Computed values

We ran LAK on r2SCAN geometries on an O atom (bonded to 2 In and 2 Zn; 3.33 Å from the defect) at an O vacancy (charge +2; the missing O was bonded to 1 In, 1 Ga and 1 Zn; nearest metals Zn at 2.0 Å, Ga at 2.3 Å, In at 2.5 Å, Ga at 3.1 Å and Ga at 3.3 Å) in amorphous form of InGaZnO4 (remark: such values missed their lab check; a learned potential made the glass; the sign means little, as η is near 1) and found that its ¹⁷O quadrupole coupling C_Q (eQV_zz/h) is -1.62 MHz.

We ran one-shot HSE06 on r2SCAN+rVV10 orbitals and geometries on an isolated slab with 8 metal-atom layers built from bulk P42/nmc HfO2 in the (100) orientation ((a, b, c) = (3.6, 3.6, 5.2) Å for indexing, 2:1 Cl-for-O exchange on both faces, 1 O replaced per face per 37 Å² cell) (remark: not checked against measurements; it may have no barrier to the lower form; only metastable; the k-mesh can miss a band edge) and found that its mean electron affinity χ of the two faces, referenced to the bulk conduction band minimum is 3.54 eV.

We ran r2SCAN ΔSCF on r2SCAN+rVV10 geometries on a C atom (bonded to 3 H and C; one of 6 alike) of intact adsorbed La(iPrCp)3 on α-cristobalite SiO2(101) surface with 4.9 single silanol groups per nm² (θ = 0.61 nm⁻²) (remark: its lab check passed, but had no case like this) and found that its E_B(C 1s) (adsorbate-free surface E_vac = 0, calibrated to one experimental line) is 289.76 eV.

When an ordered alloy with Sn on 1 of 8 Si sites in Si in Fd-3m (neutral Si7Sn cell of symmetry P-43m) is calculated with r2SCAN, the mean lattice parameter ⟨a⟩ (host-cell basis) is 5.579 angstrom and the misfit volume per Sn solute atom with respect to the pure host is 12.6 Å^3.

We ran DD-r2SCAN on the hydrogen–magnesium complex (H_i–Mg_Al) in wurtzite AlN in P63mc, No. 186 (charge-state-specific ground-state geometry) (remark: the pair may not be bound; not checked against measurements) and found that its minimum principal component of the elastic dipole tensor, charge state -2, Fermi level at the valence band maximum (positive for expansion) is 2.0 eV, its middle eigenvalue of the elastic dipole tensor, charge state -2, E_F at the valence band maximum (positive for lattice expansion) is 19.0 eV and its largest principal elastic dipole component, q = -2, Fermi level referenced to and set at the VBM (positive sign for lattice dilation) is 19.7 eV.

When an ordered monolayer of the alkyne C14H26 (R-C≡CH → RCC* + ½ H2, R = dodecyl) on unmodified ruthenium (0001) is calculated with r2SCAN+rVV10 on rev-vdW-DF2 geometries (remark: this kind of calculation missed its lab check), the SAM packing density with the lowest energy per adsorbate (3.97 vs 4.54 vs 5.29) is 3.97 molecules/nm².

When W adatom on suspended single-layer 1H-MoS2 with a single Re_Mo substitution is calculated with RPBE on r2SCAN+rVV10 geometries (remark: not checked against measurements; a trap on the path costs more to leave), the out-of-plane migration barrier through the layer from the landing site is 2.60 eV.

We ran r2SCAN on a free-standing 1.42 nm thick (100) film of Mo in Im-3m (9 atomic layers, 300 K, current along [011]) (remark: not checked against measurements) and found that its Sharvin conductance per width G_Sh/W at a Fermi-level offset of -0.2 eV is 16.1 G₀/nm, its Sharvin conductance per width G_Sh/W at a Fermi-level offset of -0.1 eV is 16.2 G₀/nm, its Sharvin conductance per width G_Sh/W at a Fermi-level offset of +0.1 eV is 18.0 G₀/nm and its Sharvin conductance per width G_Sh/W at a Fermi-level offset of +0.2 eV is 17.3 G₀/nm.